Computed values

At the r2SCAN level, a (11-20) slab of RhNiSi4 (R-3m, No. 166) (3.9 Å film) shows a DOS within ~0.2 eV of E_F of 0.402 states/eV per atom.
According to r2SCAN, the (10-10) surface of Ca6PdBi2 (P-62m) (7.2 Å film) has a DOS within ~0.2 eV of E_F of 0.507 states/eV per atom.
According to r2SCAN, the (100) surface of Ni2AuZn (I-4m2) (5.6 Å film) has a DOS within ~0.2 eV of E_F of 1.218 states/eV per atom.
At the r²SCAN-L level, Ta4In (I4/m, No. 87) shows a DOS within ~0.2 eV of E_F of 0.645 states/eV per atom.